DFT results

rev-vdW-DF2 predicts that Ti(HF)(NH)F2 adsorbed on N/Ti-terminated TiN(100) (remark: some starts fell apart, so it may be short-lived) has a Ti-N bond length within the adsorbate of 1.79 Å and a N-H bond length within the adsorbate of 1.02 Å.

ωB97M-V/SMD//B3LYP-D4 predicts that Si-O cleavage by aqueous HO2⁻ (O-O bond preserved) in a Si(OH)2F-OSi(OH)3 cluster representing SiO2 (3 further explicit waters, etchant at 1 mol/L, associative path) (remark: this method missed its lab check) has a gas-phase electronic part of the Gibbs energy barrier at 25 °C of 66.8 kJ/mol, a continuum solvation part of the Gibbs energy barrier at 25 °C of -6.5 kJ/mol, a zero-point part of the Gibbs energy barrier at 25 °C of -4.8 kJ/mol, a thermal enthalpy part of the Gibbs energy barrier at 25 °C of -0.9 kJ/mol and an entropic (-TΔS) part of the Gibbs energy barrier at 25 °C of 0.4 kJ/mol.

DFT-PBEsol predicts that anatase-phase TiO2 with 1 Al substituted for Ti and 1 Li inserted interstitially in a cell of 8 formula units (lowest arrangement found, stress-free) (remark: the same calculation in r2SCAN+rVV10 missed its lab check; these methods wrongly put other TiO2 phases below rutile) has an energy relative to the rutile phase of -99.8 meV per formula unit.

r2SCAN+rVV10 predicts that layered hexagonal (held flat) Al0.75Sc0.25N with Gd on 16.7% of the cation sites (stress-free, one quasi-random Al28Sc12Gd8N48 cell) has an effective coordination number of N of 4.1 and a mean bond length of N of 2.038 Å.

r2SCAN ΔSCF gives a complex of a N atom occupying an O lattice site and a vacancy on the O sublattice (N_O–V_O) in OZn (charge +1, atom: O with 4 Zn at 1.89 to 2.02 Å, 3.2 Å from the defect) (remark: such values missed their lab check) a core-level O 1s binding-energy shift (relative to the perfect crystal) of 0.63 eV, an initial-state part of the O 1s shift (relative to the perfect crystal) of 0.68 eV and a final-state (screening) part of the O 1s shift (relative to the perfect crystal) of -0.05 eV.

B2GP-PLYP-D3(BJ)//ωB97X-D3(BJ) gives the gas-phase dissociative ionization e⁻ + dmap → CH2NMe2 + MeCHO⁺ + 2 e⁻ (parent molecule: 1-dimethylamino-2-propoxyl radical) (remark: not checked against measurements) a thermochemical threshold energy at 0 K of 9.98 eV.

optB88-vdW//rev-vdW-DF2 predicts that the surface reaction N(CH3)3_ads → CH3N(CH2)CH3_ads + H_ads on single-crystal W(110) (remark: not checked against measurements) has a reaction energy (each species adsorbed separately) of -0.69 eV.

HSE06 on r2SCAN geometries gives a Zn atom (bonded to 3 O and 1 H; to 3 O without the defect; 1.65 Å from the defect) at interstitial H (charge -1; as H on metal; nearest metals Zn at 1.6 Å, Zn at 1.7 Å, In at 2.7 Å, Zn at 2.7 Å and In at 2.8 Å) in In-Zn-O in the amorphous phase (In:Zn at. ratio 1:3) (remark: such values missed their lab check; a learned potential made the glass; usually not the lowest form at this charge) a quadrupole coupling C_Q of ⁶⁷Zn of 19.1 MHz.

harmonic transition-state theory on optB88-vdW//rev-vdW-DF2 predicts that the reaction cyclo[CH2CHCHCHCHCH]* → C6H6* + H* on Si-terminated C54-TiSi2(111) (remark: the same calculation in rev-vdW-DF2 missed its lab check on barriers) has a log10 of the forward rate constant in s⁻¹ (200 °C) of 9.3, a log10 of the forward rate constant in s⁻¹ (300 °C) of 10.1, a log10 of the forward rate constant in s⁻¹ (400 °C) of 10.6 and a log10 of the backward rate constant in s⁻¹ (300 °C, per site at unit coverages) of 2.6.

DD-r2SCAN gives a complex of an O atom occupying a C lattice site and a F interstitial (O_C–F_i) in 4H-CSi (in its lowest form at each charge) (remark: not checked against measurements) a relaxation volume (charge 0) of 10.9 Å³, a slope of the formation energy with tensile biaxial strain in the (001) plane (charge 0) of -233 meV/%, a slope of the formation energy with tensile strain under uniaxial stress along [100] (charge 0, minimum over orientations) of -133 meV/% and a slope of the formation energy with tensile strain under uniaxial stress along [100] (charge 0, maximum over orientations) of -13 meV/%.

r2SCAN-D4/SMD//B3LYP-D4 with 12 explicit outer waters predicts that [Zn(H2O)6]²⁺ + H2NSO3⁻ = [Zn(H2NSO3)(H2O)5]⁺ + H2O (aqueous) (ligand, in any protonation state: sulfamate) (remark: the same calculation in ωB97M-V/SMD missed its lab check; the method's mean absolute error on like measurements is 1.9 log units; a structure keeps a stray imaginary mode) has a log10 of the binding constant at 25 °C of 1.5.

DFT-r2SCAN predicts that Cl substituting for Ni at the Σ9 (221)[1-10] symmetric tilt grain boundary in CsCl-type NiAl (substituting for Ni 2.0 Å from the boundary plane, one solute atom per 0.74 nm²) (remark: not checked against measurements) has a segregation energy from a substitutional site in bulk NiAl (negative if bound) of -0.68 eV.